compound & space group & method & remark & result \\
\hline
KNiGa2(PO4)3·2H2O & C2/c & r²SCAN+U & - & B/G ratio 2.21; longitudinal wave velocity 6.14 km s⁻¹; shear sound velocity 3.26 km s⁻¹; v_m 3.64 km s⁻¹; θ_D 483 K; κ_ph,min 1.4 W/(m·K) \\
Nd4Os6O19 & #197 & DFT (r2SCAN) & - & total m_s (with SOC, excl. 4f) 1.75 μB per formula unit \\
La4GaTe2Se & P2/m & r²SCAN+rVV10 & metallic, and in good metals electrons carry most of the heat & B/G ratio 1.92; longitudinal wave velocity 3.99 km s⁻¹; shear sound velocity 2.21 km s⁻¹; v_m 2.46 km s⁻¹; θ_D 231 K; κ_ph,min 0.47 W/(m·K) \\
Sr2Sc2Bi2As & #139 & r²SCAN+rVV10 & - & bare Drude plasma energy 2.13 eV; smallest principal Drude plasma energy ħω_p 0.97 eV; lowest plasmon excitation energy 11.59 eV; solar absorptance α_s (opaque) 61 %; visible light transmittance of a 10 nm film 35 %; width of the hyperbolic region 0.00 eV \\
TlP3O9 & #9 & DFT (r2SCAN) & - & E_f -2.02 eV/atom \\
CaMnO(BO3) & #62 & r²SCAN+U & - & elastic constant C44 107 GPa; elastic constant C55 61.9 GPa; elastic constant C66 28.8 GPa \\
UCl3F & #12 & r²SCAN+rVV10 & - & V_zz at the F nucleus 3.86 ×10²¹ V/m²; EFG asymmetry parameter η at the F site 0.36 \\
Y8InSn5 & I-4 & DFT (r2SCAN) & - & D(E_F) 0.54 per eV per atom \\
C8H5NiS3Se2 & #4 & r²SCAN+rVV10 & - & number of electrons in occupied 3d states per Ni atom 8.5; Ni 3d-band center vs. VBM (occupied states) -2.70 eV; number of electrons in occupied 2p states per C atom 3.1; number of electrons in occupied 1s states per H atom 0.7; H 1s-band center vs. VBM (occupied states) -7.61 eV; number of electrons in occupied 4p states per Se atom 4.2 \\
Cu2AgAu8 & Cmmm & DFT (r2SCAN) & - & real relative permittivity (n² − k²) at 633 nm -11; dielectric loss factor ε″ at 633 nm wavelength 7.4 \\
C16H21NO2 & #4 & DFT (r2SCAN) & - & r²SCAN bandgap excluding SOC 3.82 eV \\
PaMoO5 & #15 & DFT (r2SCAN) & - & electron m* (∥ b) 3.3 mₑ; a-axis electron effective mass 3.4 mₑ; m_e* (⊥ ab) 14 mₑ \\
trirutile Al2TeO6 & - & GW (G0W0@r²SCAN) & - & computed energy band gap 5.30 eV \\
BaAuZn3 & I4mm & DFT (r2SCAN) & - & NN Zn–Zn separation 2.59 Å; shortest Au–Zn distance 2.67 Å; shortest Ba–Au distance 3.46 Å \\
K2ZnCr2O8·2H2O & #15 & DFT (r2SCAN) & - & elastic constant C11 76.7 GPa; elastic constant C12 32.5 GPa; elastic constant C13 21.4 GPa; elastic constant C22 99.1 GPa; elastic constant C23 25.1 GPa; elastic constant C33 36.3 GPa \\
Li2AgOsCl8 & #2 & r²SCAN+rVV10 shifted to the HSE06 gap & - & 589 nm refractive index for polarization 4° off the c-axis 1.41; n(589 nm) at 35° from the b axis 2.04; refractive index at 589 nm in a direction 45° from the a axis 2.37 \\